Computed values

[r2SCAN+rVV10] C2/m TaSb2 (20-1) on top of Fm-3m TiN (100), lattice match 2: interfacial work of separation = 1.24 J/m², shortest nearest-neighbor distance across the interface = 2.85 Å, interfacial contact potential = 2.05 eV
[r2SCAN+rVV10] Pbcn FeAl3Si2 (001) on top of F-43m ZnTe (100) (remark: this method failed a lab check: work of separation): interfacial work of separation = 1.50 J/m²
[r²SCAN] ScSe5 in Cmcm: total magnetic moment per atom = 0.00 μB/atom
[r2SCAN+rVV10] Im-3m K (110) on top of I4_1/a BaWO4 (112): shortest nearest-neighbor distance across the interface = 2.60 Å, dipole-induced potential shift at the interface = 0.00564 eV
[r2SCAN+rVV10 with HSE06 band edges] P2/c InNbO4 (110)/Fm-3m MgS (100) heterojunction: VBM of InNbO4 relative to MgS = -1.82 eV, CBM of InNbO4 relative to MgS = -0.786 eV
[r²SCAN] TcTi on amorphous Al2O3 (remark: a learned potential made the glass; this method failed a lab check: effective work function on HfO₂): eWF = 4.01 eV
[r²SCAN] La/GaP (001) stack: interfacial energy = -3.21 J/m²
[r2SCAN+rVV10 with HSE06 band edges] Fm-3m CdF2 (110)/Cmcm Ta3N5 (001) heterojunction: VBM of CdF2 relative to Ta3N5 = -2.64 eV, CBM of CdF2 relative to Ta3N5 = 0.347 eV
[r2SCAN+rVV10 with HSE06 band edges] P6_3/mmc WSe2 (0001)/P-3m1 Nd2O2Se (0001) heterojunction (remark: 4f levels left out): VBM of WSe2 relative to Nd2O2Se = -0.450 eV, CBM of WSe2 relative to Nd2O2Se = -2.02 eV
[r2SCAN+rVV10] P-3m1 CaMg2As2 (10-11) on top of P6_3mc BeO (10-10): interfacial work of separation = 0.661 J/m², shortest nearest-neighbor distance across the interface = 2.16 Å, dipole-induced potential shift at the interface = 0.373 eV
[r²SCAN] Hf3NiC in Cmcm, (0 1 0)-oriented surface, spin-unpolarized: vacuum work function = 3.89 eV
[HSE06 + spin-orbit coupling] Cd0.125Zn0.875O/Mg0.1875Zn0.8125O on ZnO(0001): CBM of Mg0.1875Zn0.8125O relative to Cd0.125Zn0.875O = 0.551 eV, calculated Eg(Cd0.125Zn0.875O) = 2.12 eV, calculated Eg(Mg0.1875Zn0.8125O) = 2.86 eV
[r2SCAN+rVV10] P63/mmc BaAgP(10-10) on F-43m ScNiSb(110), fit 2: interfacial work of separation = 1.19 J/m², shortest nearest-neighbor distance across the interface = 2.53 Å, dipole-induced potential shift at the interface = -0.464 eV
[r²SCAN] orthorhombic perovskite gadolinium orthogallate: B0 = 196 GPa
[r2SCAN+rVV10] Pnnm Zr2Se (010) on top of F-43m BN (110): shortest nearest-neighbor distance across the interface = 2.25 Å, dipole-induced potential shift at the interface = -1.37 eV
[r2SCAN+rVV10] Fm-3m TiN (100) on top of P-42_1m BaSe3 (100) (remark: this method failed a lab check: work of separation): interfacial work of separation = 0.795 J/m²
[r2SCAN+rVV10 with HSE06 band edges] R-3m NaInS2 (10-11)/R-3m YOF (0001) heterojunction: VBM of NaInS2 relative to YOF = 1.46 eV, CBM of NaInS2 relative to YOF = -2.40 eV
[r2SCAN+rVV10] Cmcm ZrSi2 (010) on top of P-3m1 MgO2H2 (0001) (remark: this method failed a lab check: work of separation): interfacial work of separation = 0.715 J/m²
[r2SCAN+rVV10] Pbcn Mo2C (010) on top of P2_1/m HfSe3 (001) (remark: this method failed a lab check: work of separation): interfacial work of separation = 1.82 J/m²
[r2SCAN+rVV10 with HSE06 band edges] 2D heterostructure Mg(OH)2/GaGeTe: CBM of Mg(OH)2 relative to GaGeTe = 2.71 eV
[r²SCAN] YZr4N4 in C2/m: shear modulus G = 119 GPa, elastic modulus = 298 GPa
[r2SCAN+rVV10] P2_13 CoSi (111) on top of Fm-3m UN2 (111): shortest nearest-neighbor distance across the interface = 1.82 Å, dipole-induced potential shift at the interface = -0.0368 eV
[r2SCAN+rVV10 with HSE06 band edges] Cc Ga2Se3 (010)/I-42d CuInS2 (110) heterojunction: VBM of Ga2Se3 relative to CuInS2 = -0.437 eV, CBM of Ga2Se3 relative to CuInS2 = 0.431 eV
[r2SCAN+rVV10 with HSE06 band edges] P4/nmm HfSiS(001) on P42/mnm ZnF2(100) (remark: this method failed a lab check: a barrier's change between two metals on one substrate): Schottky barrier to the conduction band = 0.325 eV, Schottky barrier to the valence band = 5.83 eV
[r2SCAN+rVV10] P6_3/mmc MoTe2 (0001) on top of P2_12_12_1 GeF2 (101): interfacial work of separation = 0.213 J/m², shortest nearest-neighbor distance across the interface = 3.43 Å, dipole-induced potential shift at the interface = 0.0176 eV
[an estimate of the branch point (r2SCAN)] PbGa2O4 in Ama2: charge neutrality level (CNL) measured from the top of the valence band = 2.36 eV
[r2SCAN+rVV10] R-3c LaAlO3(11-20) on F-43m InP(110): interfacial work of separation = 0.830 J/m², shortest nearest-neighbor distance across the interface = 2.17 Å, dipole-induced potential shift at the interface = -0.419 eV
[r2SCAN+rVV10] Im-3m Fe (110) on top of R-3c Al2O3 (0001), lattice match 2 (remark: this method failed a lab check: work of separation): interfacial work of separation = 1.68 J/m²
[HSE06] MgCd2ZnTe4 in I-4: calculated band gap Eg = 2.08 eV
[r2SCAN+rVV10] P6_3/mmc Hf (0001) on top of P2_1/m MoTe2 (001): interfacial work of separation = 1.76 J/m², shortest nearest-neighbor distance across the interface = 2.74 Å, interfacial contact potential = -0.0634 eV
[HSE06 + spin-orbit coupling] GaSb/In0.5625Al0.4375As0.8125Sb0.1875, pseudomorphic on GaSb(001): CBM of In0.5625Al0.4375As0.8125Sb0.1875 relative to GaSb = -0.345 eV, VBM of GaSb relative to In0.5625Al0.4375As0.8125Sb0.1875 = 0.550 eV, calculated Eg(GaSb) = 0.589 eV, calculated Eg(In0.5625Al0.4375As0.8125Sb0.1875) = 0.795 eV
[r2SCAN+rVV10] Fm-3m MgO (100) on top of 4H SiC (10-10): interfacial work of separation = 1.04 J/m², shortest nearest-neighbor distance across the interface = 1.71 Å, dipole-induced potential shift at the interface = -1.90 eV